Ru7Ni3 (space group P-6m2), Pt substituting for Ru (site 4 of 4), 4.76% Pt by r2SCAN -> density of states within about 0.4 eV of the Fermi energy 1.018 states/eV per atom, electron spin polarization in an energy window around EF -29.96 %, net spin magnetisation per cell 6.687 Bohr magnetons, largest local spin magnetic moment μ_spin 0.818 Bohr magnetons
FPRhSr (space group P4/nmm), Ir on the Rh site, 1 in 8 by vdW-DF3-opt1 -> density of states within about 0.4 eV of the Fermi energy 0.461 states/eV per atom
NbPd3Zn2 (space group P4/mmm) by r2SCAN -> density of states within about 0.4 eV of the Fermi energy 0.400 states/eV per atom
Cu2S5Sb2, Sn on the Sb site in a sheet, 1 in 8 by HISS+SOC (remark: doubtful: the cells may differ in a second way, such as a distortion that only some of them made, so their differences needn't come from the stated change) -> density of states within about 0.4 eV of the Fermi energy 0.325 states/eV per atom
ordered In2.5Ga0.5S4 (space group I-4) by r2SCAN+SOC -> density of states within about 0.4 eV of the Fermi energy 0.243 states/eV per atom
L12-ordered CoPt3, Be on the Co site, 1 in 8 by r2SCAN+rVV10 -> density of states within about 0.4 eV of the Fermi energy 0.785 states/eV per atom, electron spin polarization in an energy window around EF -16.17 %, largest local spin magnetic moment μ_spin 2.278 Bohr magnetons
rock salt indium monoarsenide, Se on the As site, 1 in 16 by r2SCAN+SOC (remark: doubtful) -> density of states within about 0.4 eV of the Fermi energy 0.494 states/eV per atom
NbSbTa2 (space group P42/mmc) by MS-PBEl -> density of states within about 0.4 eV of the Fermi energy 0.564 states/eV per atom
CaCrMnP2 (space group I-4m2), Sr on the Ca site, 1 in 5 by r2SCAN -> density of states within about 0.4 eV of the Fermi energy 0.467 states/eV per atom, electron spin polarization in an energy window around EF -24.35 %, net spin magnetisation per cell 18.56 Bohr magnetons, largest local spin magnetic moment μ_spin 2.179 Bohr magnetons
Ge4NbNi3Ti4 (space group Pm), neutral Ni vacancy (3-fold site), 24-atom cell by mBEEF -> density of states within about 0.4 eV of the Fermi energy 0.693 states/eV per atom
NbRh (space group P4/mmm), Cr on the Nb site, 1 in 16 by HSE06 -> density of states within about 0.4 eV of the Fermi energy 0.625 states/eV per atom
S8V9 (space group P1), neutral vanadium vacancy (site 9 of 9), 34-atom cell by r2SCAN (remark: doubtful: the average over energy may be far from the value at the Fermi level itself, and can even change the other way) -> density of states within about 0.4 eV of the Fermi energy 0.619 states/eV per atom
Ca2Cu4SiGe (space group P-3m1) by r2SCAN -> density of states within about 0.4 eV of the Fermi energy 0.346 states/eV per atom
ordered BaZnGe0.5Sn0.5 (space group P-6m2), Bi on the Sn site, 1 in 4 by HSE06 -> density of states within about 0.4 eV of the Fermi energy 0.332 states/eV per atom
C15 Cr2Ti by LDA -> density of states within about 0.4 eV of the Fermi energy 0.683 states/eV per atom
HfMo2S6 (space group P-31m) by r2SCAN -> density of states within about 0.4 eV of the Fermi energy 0.512 states/eV per atom
tungsten tetraboride (WB4) (space group P63/mmc) by LDA -> density of states within about 0.4 eV of the Fermi energy 0.105 states/eV per atom
GaIr2Y5 (space group Fmmm), Hg on the Ga site, 1 in 4 by HISS -> density of states within about 0.4 eV of the Fermi energy 0.712 states/eV per atom
RhZn7 (space group Fm-3m), neutral Rh-on-Zn antisite (next to 12 Zn), 32-atom cell by PBEsol -> density of states within about 0.4 eV of the Fermi energy 0.366 states/eV per atom
In2LaS4 (space group Cmmm) by PBEsol -> density of states within about 0.4 eV of the Fermi energy 0.156 states/eV per atom
InNTi2 (space group R3m), C on the N site, 1 in 7 by LDA (remark: doubtful: the average over energy may be far from the value at the Fermi level itself, and can even change the other way) -> density of states within about 0.4 eV of the Fermi energy 0.534 states/eV per atom
PtRh2V (space group Ama2) by vdW-DF3-opt2 -> density of states within about 0.4 eV of the Fermi energy 0.844 states/eV per atom
Ag4Ti3 (space group I4/mmm) by PBEsol -> density of states within about 0.4 eV of the Fermi energy 0.659 states/eV per atom, electron spin polarization in an energy window around EF 8.01 %, largest local spin magnetic moment μ_spin 0.497 Bohr magnetons
ordered Mg0.2Zn0.8 (space group C2/m) by HSE06 (remark: doubtful) -> density of states within about 0.4 eV of the Fermi energy 0.274 states/eV per atom
AuMnSe4 (space group P2/m), Br on the Se site (next to 2 Au and 1 Mn), 25% Br by PBEsol -> density of states within about 0.4 eV of the Fermi energy 0.488 states/eV per atom, electron spin polarization in an energy window around EF -15.76 %, net spin magnetisation per cell 1.935 Bohr magnetons, largest local spin magnetic moment μ_spin 2.180 Bohr magnetons
Al2Pd5 (space group C2/c), Pt on the Pd site (12-fold site), 1 in 20 by r2SCAN -> density of states within about 0.4 eV of the Fermi energy 0.344 states/eV per atom
ordered TiCoNiGa0.5Al0.5 (space group P-4m2), neutral Co vacancy, 32-atom cell by r2SCAN -> density of states within about 0.4 eV of the Fermi energy 0.335 states/eV per atom, electron spin polarization in an energy window around EF 56.99 %, net spin magnetisation per cell 12.99 Bohr magnetons, largest local spin magnetic moment μ_spin 1.449 Bohr magnetons
AgPt2 (space group P3) by HSE06 -> density of states within about 0.4 eV of the Fermi energy 0.559 states/eV per atom
AlCo2Si2 (space group C2/m) by SCAN -> density of states within about 0.4 eV of the Fermi energy 0.319 states/eV per atom
AgNiS4 (space group P2/c), neutral Ag vacancy, 24-atom cell by r2SCAN -> density of states within about 0.4 eV of the Fermi energy 0.564 states/eV per atom
La5Pb3C (space group P63/mcm), N substituting for C, 1 in 4 by BEEF-vdW -> density of states within about 0.4 eV of the Fermi energy 0.870 states/eV per atom
MgSnZr6 (space group P-6m2), Hf on the Zr site (site 1 of 2), 1 in 18 by N12 -> density of states within about 0.4 eV of the Fermi energy 0.957 states/eV per atom